DFT results

We ran DFT (LDA) on B4PAsSb2 in I-42m (-1.5% biaxial strain in the (001) plane) and found that its average volume per atom is 14.5 A^3/atom. When Cs2NiBr5 in I4mm is calculated with DFT-HSE06, the average volume per atom is 39.4 A^3/atom. We ran r²SCAN+D4 on CuPS3 in P42/mnm (at 2 gigapascals) and found that its wavenumber of the lowest-lying optical phonon at the Brillouin zone centre (negative if imaginary) is 45.75 cm⁻¹, its direction-averaged optical dielectric constant is 7.037 and its direction-averaged n(0) is 2.653. When HgBe3S2Te2 in P3m1 is calculated with SevenNet-l3i5 (machine-learned potential) (remark: doubtful: it relaxed to a cell whose proportions differ from the given one's by over 8%), the average volume per atom is 25.5 A^3/atom. We ran rVV10 on CuSnS3 in R-3 and found that its electronic density of states near the Fermi level (within about 0.2 eV) is 0.760 states/eV per atom, its Voigt–Reuss–Hill shear modulus is 13.80 GPa, its VRH Young's modulus is 37.13 GPa, its elastic stiffness coefficient c11 is 102.1 GPa, its elastic stiffness coefficient c12 is 49.77 GPa and its elastic stiffness coefficient c13 is 21.40 GPa. When MgCuO2 in Cmme (+3% axial strain in the [010] direction) is calculated with rev-vdW-DF2, the computed electronic band gap is 0.00 eV. When NiSi (nickel monosilicide) in Pmmn (+1.12% [001]/[010] shear strain) is calculated with MS-B86bl, the electronic density of states near the Fermi level (within about 0.2 eV) is 0.266 states/eV per atom, the average vF is 5.915 10⁵ m/s, the elastic strain energy is 0.572 meV per atom and the τ_shear is 1.455 GPa. When AgCu2Pt in P-6m2 is calculated with DFT-PBEsol, the elastic stiffness coefficient c13 is 109.7 GPa, the elastic stiffness coefficient c33 is 276.9 GPa, the elastic stiffness coefficient c44 is 43.67 GPa, the Poisson's ratio from the Hill-averaged bulk and shear moduli is 0.340, the longitudinal wave velocity of the polycrystalline aggregate is 4.480 km/s and the vt (polycrystal) is 2.204 km/s.